Q: What does r2SCAN give for tetragonal CdNaPO₄ (I4̄)?
A: The density is 3.548 g cm⁻³, the mean nearest-neighbour distance is 1.741 Å, the lattice parameter a is 5.318 Å, the lattice constant c is 7.624 Å and the mean first-shell distance ⟨R⟩ for the O site is 1.544 Å.

Q: What does r2SCAN give for monoclinic Sc₃Cd₃As₃Se₂S (Cm)?
A: The density is 4.389 g cm⁻³, the mean nearest-neighbour distance is 2.584 Å, the lattice parameter a is 7.445 Å, the b-axis length is 12.90 Å, the lattice constant c is 7.414 Å and the conventional-cell β is 109.5 deg.

Q: What does r2SCAN give for rhombohedral Rh₃IrYCa (R3m)?
A: The density is 9.904 g cm⁻³, the mean nearest-neighbour distance is 2.798 Å, the lattice parameter a is 5.314 Å, the lattice constant c is 12.95 Å, the mean nearest-neighbour (NN) distance of iridium for a coordination number of 6 is 2.649 Å and the mean nearest-neighbour (NN) distance of rhodium for a coordination number of 6 is 2.654 Å.

Task: estimate the r2SCAN result for tetragonal Sn₂NiRuV₂ (I4̄2d).
Answer: density 7.992 g cm⁻³, mean nearest-neighbour distance 2.513 Å, lattice parameter a 5.928 Å, lattice constant c 11.80 Å and mean bond length between the V site and its 4 nearest neighbours 2.564 Å

Task: estimate the r2SCAN result for SrRuSi3 (I4mm).
Answer: density 4.995 g cm⁻³, mean nearest-neighbour distance 2.543 Å, lattice parameter a 4.227 Å, lattice constant c 10.16 Å and mean first-shell distance ⟨R⟩ for the Si site 2.492 Å

Q: What does r2SCAN give for tetragonal Al₅CoTaTi (P4/mmm) (remark: not the ground state)?
A: The density is 5.709 g cm⁻³, the mean nearest-neighbour distance is 2.703 Å, the lattice parameter a is 3.823 Å, the lattice constant c is 8.411 Å and the mean bond length between the Co site and its 12 nearest neighbours is 2.760 Å.

Task: estimate the r2SCAN result for Ag2In2Se3S (Pm).
Answer: density 5.392 g cm⁻³, mean nearest-neighbour distance 2.511 Å, lattice parameter a 5.971 Å, b-axis length 4.305 Å, lattice constant c 8.559 Å and conventional-cell β 90.12 deg

Q: What does r2SCAN give for tetragonal Ag₂ZnZr (I4̄m2)?
A: The density is 8.847 g cm⁻³, the mean nearest-neighbour distance is 2.831 Å, the lattice parameter a is 4.624 Å, the lattice constant c is 6.537 Å and the mean bond length between the Zn site and its 12 nearest neighbours is 2.977 Å.

Task: estimate the r2SCAN result for BeMgSe2 (P-4m2).
Answer: density 3.697 g cm⁻³, mean nearest-neighbour distance 2.352 Å, lattice parameter a 3.871 Å, lattice constant c 5.732 Å and mean bond length between the Mg site and its 4 nearest neighbours 2.538 Å

Q: What does r2SCAN give for tetragonal B₂AsBi (P4̄m2)?
A: The density is 7.505 g cm⁻³, the mean nearest-neighbour distance is 2.180 Å, the lattice parameter a is 3.613 Å, the lattice constant c is 5.178 Å and the mean bond length between the Bi site and its 4 nearest neighbours is 2.318 Å.

Q: What does r2SCAN give for orthorhombic V₂ZrC₂ (Immm)?
A: The density is 5.854 g cm⁻³, the mean nearest-neighbour distance is 2.072 Å, the lattice parameter a is 3.113 Å, the b-axis length is 3.996 Å, the lattice constant c is 9.900 Å and the mean bond length between the Zr site and its 4 nearest neighbours is 2.300 Å.

Q: What does r2SCAN give for orthorhombic Nb₂Mo₂CN₃ (Pmm2)?
A: The density is 8.525 g cm⁻³, the mean nearest-neighbour distance is 2.201 Å, the lattice parameter a is 2.841 Å, the b-axis length is 2.924 Å, the lattice constant c is 10.12 Å and the mean bond length between the Mo site and its 6 nearest neighbours is 2.198 Å.

Q: What does HSE06 give for tetragonal PbCl₂F (I4/mmm)?
A: The density is 3.779 g cm⁻³, the mean nearest-neighbour distance is 2.344 Å, the lattice parameter a is 7.623 Å, the lattice constant c is 8.987 Å, the average distance between each F atom and its closest neighbour is 2.129 Å and the average distance between each Cl atom and its closest neighbour is 2.501 Å.

Task: estimate the r2SCAN result for Hg3SSe2 (P3m1).
Answer: density 7.721 g cm⁻³, mean nearest-neighbour distance 2.629 Å, lattice parameter a 4.310 Å, lattice constant c 21.17 Å and mean bond length between the Hg site and its 4 nearest neighbours 2.643 Å

Task: estimate the r2SCAN result for trigonal Ga₃In₃P₄Sb₂ (P3m1).
Answer: density 4.933 g cm⁻³, mean nearest-neighbour distance 2.497 Å, lattice parameter a 4.170 Å, lattice constant c 20.59 Å and mean bond length between the P site and its 4 nearest neighbours 2.510 Å

Q: What does rVV10 give for triclinic Ga₃K₃SeS₂Te₃ (P1)?
A: The density is 4.064 g cm⁻³, the mean nearest-neighbour distance is 2.698 Å, the lattice parameter a is 5.730 Å, the b-axis length is 7.645 Å, the lattice constant c is 8.877 Å and the mean bond length between the K site and its 4 nearest neighbours is 3.344 Å.

Task: estimate the r2SCAN result for Zr2Rh2AsP (P-4m2).
Answer: density 7.535 g cm⁻³, mean nearest-neighbour distance 2.599 Å, mean nearest-neighbour (NN) distance of arsenic for a coordination number of 4 2.624 Å and mean nearest-neighbour (NN) distance of phosphorus for a coordination number of 4 2.587 Å

Task: estimate the r2SCAN result for W2Mo (Fmmm).
Answer: density 16.22 g cm⁻³, mean nearest-neighbour distance 2.736 Å, lattice parameter a 3.162 Å, b-axis length 4.475 Å, lattice constant c 13.41 Å and mean bond length between the W site and its 14 nearest neighbours 2.921 Å

Task: estimate the PBEsol result for tetragonal AlZn₃ (I4/mmm).
Answer: density 6.275 g cm⁻³, mean nearest-neighbour distance 2.750 Å, lattice parameter a 3.889 Å, lattice constant c 7.807 Å and mean bond length between the Zn site and its 12 nearest neighbours 2.753 Å

Task: estimate the r2SCAN result for RbNaZnF6 (P312).
Answer: density 3.042 g cm⁻³, mean nearest-neighbour distance 2.022 Å, lattice parameter a 5.618 Å and mean bond length between the Zn site and its 6 nearest neighbours 1.879 Å

Task: estimate the r2SCAN result for CsKCdO2 (C2/m).
Answer: density 4.533 g cm⁻³, mean nearest-neighbour distance 2.374 Å, lattice parameter a 13.65 Å, b-axis length 3.755 Å, lattice constant c 9.628 Å and conventional-cell β 110.0 deg

Q: What does r2SCAN give for rhombohedral Ni₃CoPdPt (R3m)?
A: The density is 12.13 g cm⁻³, the mean nearest-neighbour distance is 2.455 Å, the lattice parameter a is 4.728 Å, the lattice constant c is 11.38 Å, the mean nearest-neighbour (NN) distance of nickel for a coordination number of 6 is 2.355 Å and the mean nearest-neighbour (NN) distance of cobalt for a coordination number of 6 is 2.337 Å.

Q: What does r2SCAN give for Zr4TiVN6 (P3m1)?
A: The density is 6.851 g cm⁻³, the mean nearest-neighbour distance is 2.215 Å, the lattice parameter a is 3.161 Å, the lattice constant c is 15.34 Å and the mean bond length between the V site and its 6 nearest neighbours is 2.149 Å.

Task: estimate the HSE06+D3 result for monoclinic ZrSSe (P2₁/m).
Answer: density 4.519 g cm⁻³, mean nearest-neighbour distance 2.591 Å, lattice parameter a 6.213 Å, b-axis length 3.718 Å, lattice constant c 6.435 Å and conventional-cell β 90.79 deg